Simulation summary

MnCo2Zn (P4/mmm) was studied in r²SCAN, where its resistivity × MFP, worst axis equals 46.5 ×10⁻¹⁶ Ω m².